Simulation summary

According to r²SCAN, SnRb$_2$O$_2$S (No. 63) has a r2SCAN band gap without spin-orbit coupling of 2.77 eV.

At the r²SCAN level, Na$_2$HTeSO$_5$F$_3$ (No. 14) shows a r2SCAN band gap without spin-orbit coupling of 4.53 eV.

According to r²SCAN, RuK$_3$H$_7$ (No. 42) has a r2SCAN band gap without spin-orbit coupling of 3.04 eV.

At the r²SCAN level, Lu3AlO6 (R-3) shows a r2SCAN band gap without spin-orbit coupling of 4.96 eV.

According to r²SCAN, NbAg$_2$CsBr$_8$ (No. 2) has a r2SCAN band gap without spin-orbit coupling of 0.26 eV.

According to r²SCAN, AlInBeS$_4$ (No. 82) has a r2SCAN band gap without spin-orbit coupling of 2.83 eV.

At the r²SCAN level, C$_6$H$_6$BBrO$_2$ (No. 2) shows a r2SCAN band gap without spin-orbit coupling of 3.85 eV.

At the r²SCAN level, Zn$_2$NaRbBr$_6$ (No. 15) shows a r2SCAN band gap without spin-orbit coupling of 4.03 eV.

According to r²SCAN, Ca$_4$SbAsI$_2$ (No. 10) has a r2SCAN band gap without spin-orbit coupling of 1.40 eV.

According to r²SCAN, Na2Al2SnO6 (P-31m) has a r2SCAN band gap without spin-orbit coupling of 4.60 eV.

According to r²SCAN, Nb2Se9 (P-1) has a r2SCAN band gap without spin-orbit coupling of 0.91 eV.

At the r²SCAN level, Rb$_2$GeI$_2$Cl$_2$ (No. 139) shows a r2SCAN band gap without spin-orbit coupling of 1.66 eV.

According to r²SCAN, Ag$_2$ClF (No. 64) has a r2SCAN band gap without spin-orbit coupling of 1.23 eV.

According to r²SCAN, Sr$_6$AsP$_3$ (No. 14) has a r2SCAN band gap without spin-orbit coupling of 1.39 eV.

At the r²SCAN level, AuI (No. 67) shows a r2SCAN band gap without spin-orbit coupling of 1.35 eV.

According to r²SCAN, ZrLi$_2$Se$_2$S (No. 71) has a r2SCAN band gap without spin-orbit coupling of 0.92 eV.

According to r²SCAN, Nb$_2$Cs$_3$S$_{11}$ (No. 14) has a r2SCAN band gap without spin-orbit coupling of 1.73 eV.

At the r²SCAN level, C$_8$H$_9$NO$_6$ (No. 2) shows a r2SCAN band gap without spin-orbit coupling of 3.04 eV.

According to r²SCAN, AlRbO$_2$ (No. 227) has a r2SCAN band gap without spin-orbit coupling of 4.26 eV.

According to r²SCAN, InNb$_3$P$_6$O$_{24}$ (No. 146) has a r2SCAN band gap without spin-orbit coupling of 3.52 eV.

According to r²SCAN, La$_2$C$_3$N$_6$ (No. 12) has a r2SCAN band gap without spin-orbit coupling of 3.05 eV.

According to r²SCAN, C$_{11}$H$_{16}$Cl$_2$N$_2$OPd (No. 5) has a r2SCAN band gap without spin-orbit coupling of 2.52 eV.

At the r²SCAN level, Tl$_2$TiB$_2$O$_6$ (No. 166) shows a r2SCAN band gap without spin-orbit coupling of 2.60 eV.

According to r²SCAN, ThPbK$_2$S$_4$ (No. 10) has a r2SCAN band gap without spin-orbit coupling of 2.16 eV.